Simulation summary

The band of the C-H stretch of CH3 bonded to N (one mode per cell) at the reacting site after the step SiMe3(NMe2) → SiMe3* + NMe2* on clean low-quartz SiO2(0001) terminated by siloxane bridges (A_cell = 1.4 nm²) was studied in DFT-PBEsol (remark: not checked against measurements; the product may have lower forms; rough, from few k-points), where its infrared intensity per cell, sum of the two in-plane polarizations equals 6.2 km/mol.